Simulation summary

| formula | symmetry | case | functional | result |
|---|---|---|---|---|
| Nb4MnAlSi2 | I4/mcm | compare: mixture | LDA against the same mixture relaxed again | formation energy with respect to competing phases (LDA) 79 meV per atom |
| Ac₄Bi₂MgO₄ | I4/mmm | - | r2SCAN, harmonic | minimum optical phonon frequency at q = 0 (r2SCAN, imaginary given as negative) 27 cm⁻¹; largest vibrational wavenumber at the Brillouin-zone centre (r2SCAN, LO shift omitted) 481 cm⁻¹; DFT (r2SCAN) frequency of the lowest-lying period-doubling lattice mode (imaginary taken as negative) 16 cm⁻¹; phonon ω_min (r2SCAN, negative if imaginary, else 0) 0 cm⁻¹; highest phonon frequency calculated with r2SCAN 497 cm⁻¹; mean phonon wavenumber at the r²SCAN level 189 cm⁻¹ |
| K₂B₃C₁₃ | P6/mmm | compare: mixture | DFT (PBEsol) | PBEsol equilibrium volume 13.32 Å³ per atom; PBEsol formation enthalpy ΔHf at 0 K -0.065 eV atom⁻¹ |
| Rh5Zn2In5 | Pmn21 | - | HSE06 hybrid DFT | calculated band gap 0.0 eV |